amorphous SiO2 with 2.1 OSiMe3 and 2.1 OH per nm², band of the antisymmetric Si-O stretch of O bonded to two Si (the highest in wavenumber of 3 such; one mode per cell), 1.5 nm² cell by GGA-PBEsol (remark: not checked against measurements; one small patch, and a learned potential made the glass; rough, from few k-points) => per-cell infrared absorption intensity summed over x and y in the surface plane 320 km/mol
Si(100)-(2×1), with one H on each dimer atom, band of the antisymmetric C-H stretch of CH2 bonded to C and Si (mixed with the antisymmetric C-H stretch of CH2 bonded to two C; one mode per cell) at the reacting site after the step Si-H* + Si(nPr)(OMe)3 → Si-Si(nPr)(OMe)2* + MeOH, 1.2 nm² cell by rev-vdW-DF2 (remark: not checked against measurements; the product may have lower forms) => infrared intensity I_⊥ (per cell, field perpendicular to the surface plane) 4.1 km/mol
β-Si3N4(0001) with surface densities of 6.0 nm⁻² for NH2 and 6.0 nm⁻² for NH, band of the scissor of NH2 bonded to Hf and Si (one mode per cell) at the reacting site after the step N-H* + Hf(NMe2)4 → N-Hf(NMe2)3* + HNMe2, A_cell = 1.5 nm² by GGA-PBEsol (remark: not checked against measurements; the product may have lower forms) => infrared intensity I_⊥ (per cell, field perpendicular to the surface plane) 3.3 km/mol